Calculated properties

## silicon (100)-(2×1) with a single chlorine on each dimer atom, etch step (*Si)2(*SiCl)GeCl + Cl(g) → Ge-Cl-Si, with the radical bridging the two atoms whose bond has parted (Cl• breaking the Ge-Si dimer bond, from the Ge side; Ge in place of the reacting Si atom), cell area 1.18 nm²
rev-vdW-DF2//r2SCAN+rVV10 results
remark: not checked against measurements; without the halogen atom's spin-orbit coupling
adsorption energy before reaction (negative if bound): -0.47 eV

## α-cristobalite SiO₂(101) with 4.9 single Si-OH groups per nm², reaction Al-O-H* + Hf(NMe2)4 → Al-O-Hf(NMe2)3* + HNMe2 (next cycle's ligand exchange; following O-H* + AlMe3 → O-AlMe2* + CH4 and then O-AlMe2* + H2O → O-AlMe(OH)* + CH4 and then O-AlMe(OH)* + H2O → O-Al(OH)2* + CH4; the grafted Al is bonded to one O and one OH of the surface), surface supercell of 1.63 nm²
HSE06-D3(BJ)//r2SCAN+rVV10 results
remark: not checked against measurements
adsorption energy before reaction (negative if bound): -2.13 eV
energy of reaction from isolated reactants to isolated products, at the best site identified: -1.81 eV